| Formula | Symmetry | Functional | Volume per atom [Å³/atom] |
|---|---|---|---|
| WMoIr2Ru4 | Amm2 | PET-OMat-S (machine-learned potential) | 14.4 |
| trigonal AgHg₂LaBi₂ | P-3m1 | MACE-MPA-0 (machine-learned potential) | 28.0 |